DFT results

Within r²SCAN, a neutral vacancy on the Sn sublattice (VSn) in BaSn₂O₃ (Pnna) (24-atom simulation cell) is found to have an average outward displacement of the defect's nearest neighbors of 0.904 Å and a maximum displacement of a host atom from its unrelaxed position of 1.932 Å.
Within GGA-PBEsol, FeCo₃(101̄0) (P3̄m1) (film 10.6 angstroms in thickness) (remark: doubtful) is found to have a near-Fermi-level density of states (DOS, window half-width ≈ 0.2 eV) of 1.150 states/eV per atom, a spin polarization near EF of -31.84 % and a maximum site-projected spin moment of 2.646 μ_B.
Neutral antisite Al on the Zn sublattice (AlZn) in Ca₄ZnAl (P4/mmm) (relative to the pure elements, supercell of 24 atoms) was studied in r²SCAN (remark: doubtful), where its ΔEf equals 0.11 eV.
Within PET-OMat-S+D3(BJ) (machine-learned potential), Na₂ScSbSe₃S (Pm) is found to have an atomic volume of 23.0 Å³/atom.
Ga₃Al₃P₄As₂ (P3m1) was studied in r²SCAN, where its a equals 3.913 Å and its c lattice constant equals 19.17 Å.
Cd substituting for Mg (CdMg) in double perovskite MgLa₂GeO₆ (substituted fraction x = 1/4) was studied in DFT-LDA (remark: doubtful: it includes the strain energy of another functional's geometry), where its substitution energy equals 4.66 eV.
Within GGA-PBEsol, Ta3Nb5N6 (Amm2) is found to have a computed E_gap of 0.00 eV.
Within r²SCAN, the (100) surface of Zr3Ni (Cmcm) (8.0 Å film) is found to have a near-Fermi-level density of states (DOS, window half-width ≈ 0.2 eV) of 1.067 states/eV per atom.
GeSi₆C(112̄0) (R3m) (film 5.5 angstroms in thickness) was studied in r²SCAN, where its electron work function equals 5.09 eV.
Within r²SCAN, IrSbP (P2₁/c) is found to have an E_f of -0.65 eV/atom.
CaPt2Au4 (I4/mmm) was studied in r2SCAN-L, where its near-Fermi-level density of states (DOS, window half-width ≈ 0.4 eV) equals 0.419 states/eV per atom.
Within N12, CoNiCu2 (P3m1) is found to have a magnetization M of 0.49 μB per atom.
BaCdO₂(001) (Pnma) (film 17.9 angstroms in thickness) was studied in HSE, where its computed E_gap equals 2.54 eV.
Within HISS, MgAg₂GeS₄(100) (I4̄) (film 5.6 angstroms in thickness) is found to have an E_vac − E_VBM of 6.69 eV.
Ta3Te5Se (Cm) was studied in r2SCAN+D3(BJ), where its E_f equals -0.50 eV/atom.
Within PET-MAD-S 1.6 (machine-learned potential), Mo substituting for vanadium (Mo_V) (13-fold site) in V₂P (Pnma) (substituted fraction x = 1/16) is found to have a substitution energy of 0.62 eV.